formula	space group	case	theory	remark	result
gaseous Zr(OMe)4(NCMe)	-	name: (acetonitrile)tetramethoxozirconium	binary-encounter-Bethe (BEB) theory on Hartree-Fock orbitals with an ωB97M-V threshold	not checked against measurements	electron-impact TICS at 70 eV 27.6 Å²; electron-impact TICS at 100 eV 27.6 Å²; electron-impact TICS at 200 eV 22.8 Å²; electron-impact TICS at 500 eV 13.8 Å²; electron-impact TICS at 1000 eV 8.45 Å²
Al	Fm-3m	Ti-O pair (Ti on Al's site and interstitial O), 108-site supercell, 3.48 Å apart, sharing 2 host neighbours, O beside 4 Al	RPBE on rescaled r2SCAN geometries	not checked against measurements; the interaction reaches far, so further shells and periodic images may matter	Eb (positive if bound) -0.073 eV
non-crystalline InGaZnO₄ carrying 6.9 OH per nm² of surface	-	surface Ga atom (bonded to 3 O, and to N of the adsorbate; 1.1 Å below the adsorbate-free surface's top heavy atom) beside intact adsorbed SiH2(NEt2)2, θ = 0.43 nm⁻²	r2SCAN ΔSCF on r2SCAN+rVV10 geometries	its lab check passed, but had no case like this; one small patch, and a learned potential made the glass; the surface is metastable, as it has a lower form; its calibration, in a metal, may not carry over; at best metastable, as a reacted form is lower; a bond of the surface opens	Ga 2p3/2 binding energy (referenced to the vacuum level of the adsorbate-free surface, calibrated to one measured line) 1122.22 eV
formation of [Co(H₂PO₄)₂(H₂O)₄]⁺ from [Co(H₂PO₄)(H₂O)₅]²⁺ and H₂PO₄⁻ with release of H₂O in aqueous solution	-	ligand, in any protonation state: phosphate	r2SCAN-D4/SMD//B3LYP-D4 with no outer waters	the same calculation in ωB97M-V/SMD missed its lab check; the method's mean absolute error on like measurements is 10.1 log units	log K for binding at 25 °C 12.1
Zr	P63/mmc	Fe migration by the interstitial mechanism	DFT (r2SCAN)	not checked against measurements; activation energies built on it missed their lab check	migration energy along [001] 0.27 eV; barrier to long-range 3D migration 0.36 eV
sapphire (aluminum oxide)	-	C_Al-La_Al pair, charge -2, spin 1/2, about C1 symmetry, nucleus: O with 4 Al at 1.84 to 1.99 Å, 2.37 Å from the atom with the most spin	r2SCAN on HSE06 geometries	-	¹⁷O quadrupole coupling constant 2.53 MHz; atomic spin population (Voronoi partitioning) 0.037 electrons
initially clean GaN(101̄0) with 6.1 nm⁻² of N replaced, each by 3 F	-	surface unit cell of 0.99 nm²	rev-vdW-DF2//r2SCAN+rVV10	a rebuilt layer, which a real surface needn't reach	vacuum level shift relative to the unmodified surface, referenced to the electrostatic potential deep in the slab 2.61 eV
amorphous In-Ga-Zn-O (In:Ga:Zn = 2:1:3)	-	O atom (bonded to 1 In, 1 Ga and 1 Zn; 2.71 Å from the defect) at interstitial H (charge -1; as H on metal; nearest metals Ga at 1.6 Å, Zn at 1.9 Å, Zn at 3.1 Å, In at 3.2 Å and In at 3.3 Å)	DFT (r2SCAN)	such values missed their lab check; a learned potential made the glass; usually not the lowest form at this charge; includes a lasting rearrangement of the glass	¹⁷O NMR quadrupolar coupling parameter C_Q 3.15 MHz; electric-field-gradient (EFG) asymmetry η 0.63
GaAs	F-43m	Sn on Ga's site at the Ga core of the 90° Shockley partial, Burgers vector 1/6⟨112⟩, line along ⟨110⟩, glide plane (111), core structure: glide set, with the double-period reconstruction, one defect per 16.0 Å of line	DFT (r2SCAN)	this method missed its lab check in Si; includes the potential of a charged line, which depends on the cell	dislocation binding energy of the defect with charge +1, positive if attractive 0.79 eV
a Si dangling bond (backed by three Si) near the interface of Al2O3 on Si(001)	-	0.5 Å into the Si from interface 2, the lower (001) face of Si against Al2O3, total charge 0, reaction: Si-H + H′2 → Si-H′ + HH′	hybrid DFT (HSE06)	one path at one site in one model; this method missed its lab check	ΔE‡ (forward) 2.59 eV; reverse barrier 2.51 eV; energy of reaction (final minus initial state) 0.08 eV
GeO₂ on (001) germanium	-	Ge atom (bonded to 3 Ge at 2.53 to 2.62 Å; 0.0 Å from the defect's centre; 1.1 Å into the Ge from the interface) at a Ge dangling bond (backed by three Ge) (charge -1; 1.1 Å into the Ge from the interface) in a stack	r2SCAN ΔSCF on HSE06 geometries	atoms' shifts narrowly missed their lab check; one small model of the interface	Ge 2p binding energy minus its mean over interior atoms of the germanium without the defect -0.91 eV
boron nitride (BN)	F4̄3m	Agᵢ	DD-RSH-CAM	the guest may have taken a host atom's site	d_min(Ag–N), q = +1 1.93 Å; d_min(Ag–N), q = -1 1.92 Å; d_min(Ag–N), q = -3 1.91 Å
gaseous SiCl2(thf)	-	name: dichloro(tetrahydrofuran)silicon	CCSD(T)//ωB97X-D3(BJ)	not checked against measurements	IE_v 8.40 eV; adiabatic ionisation energy 7.41 eV; adiabatic electron affinity for forming the anion as weakly bound fragments 0.69 eV; vertical detachment energy of the anion (weakly bound fragments) 1.68 eV
amorphous Ga-Zn-O with Ga:Zn = 2:1	-	Ga atom (neighbours O at 1.88, 1.93, 1.96 and 2.00 Å; H at 1.72 and 1.91 Å; nearest metal Zn at 2.97 Å; 1.7 Å from the defect) at an O vacancy holding two H (charge 0; as two H on metals; the missing O was bonded to 2 Ga and 1 Zn; nearest metals Ga at 1.7 Å, Zn at 1.8 Å, Ga at 2.1 Å, Ga at 3.0 Å and Ga at 3.3 Å)	LAK ΔSCF on r2SCAN geometries	not checked against measurements; a learned potential made the glass	Ga 2p XPS binding energy shift vs. the mean over Ga atoms in the defect-free film -0.23 eV
HfF4(-111)	-	reaction Hf* + F* + HNMe2(g) → Hf(NMe2)* + HF(g) at a top Hf atom (originally bonded to 6 F), 1.78 nm² cell	RPBE//r2SCAN+rVV10	not checked against measurements	ligand-uptake reaction energy 1.20 eV
reaction NH* + O* → OH* + N* on Si-terminated CoSi2(111) precovered with 9.9 N per nm²	-	1.12 nm² surface supercell	optB88-vdW//rev-vdW-DF2	the same calculation in rev-vdW-DF2 missed its lab check on clean surfaces' barriers; the surface itself rearranges; the layer rearranges into a higher form than its reference, and a lower one may exist; the program warned about an electronic state; may include a further rebuilding of the surface	transition-state energy relative to the separately adsorbed products 0.47 eV
zircon (ZrSiO₄)	-	F_O-F_O pair, charge +1, spin 1/2, about C2 symmetry, nucleus: Zr with 6 O at 2.14 to 2.33 Å and 2 F at 2.32 Å, with the most spin	hybrid DFT (HSE06)	hardly checked against measurements for such a metal; this charge is never the stable one; the orbital term is left out, and may be large; the isotropic part lacks core polarization	axial hyperfine parameter b of ⁹¹Zr (defined by A∥ = a + 2b) 27.3 MHz
amorphous In-Ga-Zn oxide (In:Ga:Zn = 1:2:1)	-	O atom (bonded to 2 Ga and 1 Zn; 3.52 Å from the defect) at an O vacancy (charge +2; the missing O was bonded to 1 In and 3 Ga; nearest metals In at 2.0 Å, Ga at 2.3 Å, Ga at 2.3 Å, Ga at 2.6 Å and Ga at 3.4 Å)	HSE06 on r2SCAN geometries	such values missed their lab check; a learned potential made the glass; includes a lasting rearrangement of the glass	¹⁷O NMR quadrupolar coupling parameter C_Q 5.61 MHz
β-Si₃N₄(0001) with 6.0 NH₂ and 6.0 NH per nm² and a NH₂-for-Cl exchange density of 6.0 nm⁻²	-	one impact of a neutral 50 eV Ar atom, normal incidence, aim point 0.1 Å from the highest-lying Si, line–atom distances 1.00 Å (Cl, 1.7 Å above top) and 0.10 Å (Si, 0.1 Å below top), 0 K slab, at the peak of the force on the projectile	RPBE on r2SCAN geometries	not checked against measurements; one trajectory, not a mean	potential energy referenced to the undisturbed surface and a distant projectile 16.24 eV
ferromagnetic Ni(100) with one Ni atom at a depth of 1.7 Å replaced by As	-	-	rev-vdW-DF2	this method missed its lab check on pure metals	substitution energy of As for Ni (As referenced to gas-phase AsH₃ minus 3/2 H₂, Ni to ferromagnetic bulk Ni) -1.21 eV; E_segr from a like site at 5.2 Å depth to this site (negative if exothermic) 0.13 eV
pre-reactive complex in the gas-phase reaction of RuCl₄ with HN(CH₃)₂ forming Ru(N(CH₃)₂)Cl₃ and HCl	-	2S+1 = 1	PW6B95-D3(BJ)//ωB97X-D3(BJ)	not checked against measurements; a ground state's spin is unsure; spin-contaminated	enthalpy change from the free reactants at 298 K -118.0 kJ mol⁻¹
tin impurity at the CSL Σ5 (310)[001] symmetric tilt boundary in fcc iridium	-	A = 0.94 nm² per solute	DFT (PBEsol)	only its sign in r2SCAN was checked against measurements	change in Griffith work of interfacial separation per solute atom (Rice-Wang, negative if embrittling), solute at the energetically preferred site on either fracture surface -2.01 eV
clean, 2×1-reconstructed (001) face of silicon	-	band of the Si-H stretch of SiH2 bonded to Cl and Ge (2 modes per cell) at the reacting site after the step SiH3Cl(g) → SiH2Cl* + H* (at the two atoms of one dimer (bare Si and bare Ge)), 2.4 nm² supercell	DFT (PBEsol)	not checked against measurements; the product may have lower forms	IR intensity per cell with the field normal to the surface 23 km/mol
HfAl₂O₅ glass	-	reaction Hf-O + H2 → Hf-H + H-O of one molecule with one Hf-O bond, for a single typical 2.11 Å bond, target Hf 8-fold coordinated by O, leaving O attached to 2 Al and 1 Hf at 106° and 113° to the bond	PBE0-D3(BJ) on r2SCAN+rVV10 geometries	a learned potential made the glass	computed band gap at Γ of the host cell before the molecule is added 6.43 eV; computed band gap Eg of the simulation cell (Γ point, pre-reactive complex) 6.40 eV